{"formula": "rocksalt PbSe", "experiment": "band gap = 0.27 eV (halite)", "xc": "HSEsol", "calculated Eg [eV]": 0.77}
{"formula": "lead tin cadmium sulfide Pb2SnCd2S5", "sg": "R3m", "xc": "HSE03", "calculated Eg [eV]": 0.96}
{"formula": "zincblende GaP(1 1 0) surface", "case": "9.7 Å slab", "experiment": "bulk GaP (cubic, F-43m): band gap = 2.26 eV (300 K)", "xc": "PBE0@PBE", "calculated Eg [eV]": 2.33}
{"formula": "magnesium zinc oxide MgZnO2", "case": "(110) slab, ~8 Å slab cut parallel to the {100} planes of the cubic parent structure", "xc": "DFT-PBE", "calculated Eg [eV]": 1.31}
{"formula": "intermetallic MoFe", "sg": "Cmme", "xc": "DFT-PBEsol", "calculated Eg [eV]": 0.00}
{"formula": "Cd2SeTe(11-20) surface", "sg": "P3m1", "case": "8.9 Å slab", "xc": "HSE06@PBE", "calculated Eg [eV]": 2.17}
{"formula": "GaBN2(11-20) surface", "sg": "P3m1", "case": "4.3 Å slab", "xc": "DFT (LDA)", "calculated Eg [eV]": 1.41}
{"formula": "BiSb3Se5S", "sg": "Pm", "xc": "PBEsol0", "calculated Eg [eV]": 1.01}